{"formula": "amorphous SiO2 with 4.1 Si-CH3 per nm²", "case": "surface O atom (bonded to 2 Si; 2.8 Å below the adsorbate-free surface's top heavy atom) beside reacted RuO4 (turned into CH3O4Ru (with CH3 from the slab, on Si)), coverage 0.69 per nm²", "xc": "HSE06 ΔSCF on r2SCAN+rVV10 geometries", "remark": "its lab check passed, but had no case like this; one small patch, and a learned potential made the glass; other products may be lower", "BE(O 1s) relative to E_vac of the surface prior to adsorption (single-line experimental calibration) [eV]": 537.30, "XPS chemical shift of O 1s from the substrate component [eV]": 0.02}
{"formula": "amorphous HfO₂ with a surface OH density of 6.7 nm⁻²", "case": "surface O atom (bonded to 2 Hf, and to B of the adsorbate; 1.6 Å below the adsorbate-free surface's top heavy atom) beside intact adsorbed BCl3, adsorption density 0.84 nm⁻²", "xc": "PBEsol ΔSCF on r2SCAN+rVV10 geometries", "remark": "its lab check passed, but had no case like this; one small patch, and a learned potential made the glass; a bond of the surface opens", "BE(O 1s) relative to E_vac of the surface prior to adsorption (single-line experimental calibration) [eV]": 535.84, "XPS chemical shift of O 1s from the substrate component [eV]": 1.32}
{"formula": "OH/H-terminated Si(100)-(2×1) (one of each per dimer, all OH on the same side of the dimer row)", "case": "O atom (in Cl2MoO2; bonded to Mo) of reacted MoO2Cl2 (inserted into a surface Si-Si bond), adsorption density 0.85 nm⁻²", "xc": "PBEsol ΔSCF on r2SCAN+rVV10 geometries", "remark": "its lab check passed, but had no case like this; other products may be lower; less sure, as electrons probably drifted into a level that the hole pulls down", "BE(O 1s) relative to E_vac of the surface prior to adsorption (single-line experimental calibration) [eV]": 535.43}
{"formula": "hydroxylated α-Al2O3(0001), with 15.3 bridging OH per nm²", "case": "surface O atom (bonded to 2 Al, and to In of the adsorbate; accepting an H bond from O; level with the adsorbate-free surface's top heavy atom) beside the adsorbed product of the step O-H* + InMe3 → O-InMe2* + CH4, coverage 0.73 per nm²", "xc": "r2SCAN ΔSCF on r2SCAN+rVV10 geometries", "remark": "its lab check passed, but had no case like this; the product may have lower forms", "BE(O 1s) relative to E_vac of the surface prior to adsorption (single-line experimental calibration) [eV]": 533.60, "XPS chemical shift of O 1s from the substrate component [eV]": -0.64, "initial-state term of ΔEB(O 1s) relative to the substrate line [eV]": -0.54, "final-state contribution to the O 1s core-level shift relative to the substrate peak [eV]": -0.10}
{"formula": "amorphous InGaZnO₄ with a surface OH density of 6.9 nm⁻²", "case": "surface O atom (bonded to H, Zn and Ga; donating an H bond to O; 0.5 Å below the adsorbate-free surface's top heavy atom) beside reacted MeOH (split into CH3O (on Ga) and H (on O)), adsorption density 0.86 nm⁻²", "xc": "r2SCAN ΔSCF on r2SCAN+rVV10 geometries", "remark": "its lab check passed, but had no case like this; one small patch, and a learned potential made the glass; the surface is metastable, as it has a lower form; other products may be lower", "BE(O 1s) relative to E_vac of the surface prior to adsorption (single-line experimental calibration) [eV]": 536.19, "XPS chemical shift of O 1s from the substrate component [eV]": 1.64, "initial-state term of ΔEB(O 1s) relative to the substrate line [eV]": 0.44, "final-state contribution to the O 1s core-level shift relative to the substrate peak [eV]": 1.20}
{"formula": "Mo(110) surface with a 1/2 ML (2×1) oxygen overlayer in threefold sites", "case": "O atom (bonded to C, and to 2 Mo of the surface) of intact adsorbed CoCp(CO)2, adsorption density 0.89 nm⁻²", "xc": "PBEsol ΔSCF on r2SCAN+rVV10 geometries", "remark": "its lab check passed, but had no case like this", "O 1s core-level binding energy relative to EF (calibrated against one experimental peak) [eV]": 531.65}
{"formula": "clean C54-TiSi₂(001)", "case": "O atom (in O4Ru; bonded to Ru, and to Si and Ti of the surface; one of 4 alike) of reacted RuO4 (split into O3Ru (on Si and Ti) and O (on Si and Ti)), adsorption density 0.64 nm⁻²", "xc": "PBEsol ΔSCF on r2SCAN+rVV10 geometries", "remark": "its lab check passed, but had no case like this; the thin slab distorts; the surface is metastable, as it has a lower form; other products may be lower", "O 1s core-level binding energy relative to EF (calibrated against one experimental peak) [eV]": 530.70}